First-principles data

## amorphous In-Ga oxide (In:Ga = 2:1), In atom (bonded to 6 O at 2.13 to 2.38 Å), defect-free, quenched sample 3
r2SCAN results
remark: such values missed their lab check, which had only other elements; a learned potential made the glass
¹¹⁵In nuclear quadrupole coupling constant (C_Q): -94 MHz
EFG tensor asymmetry: 0.43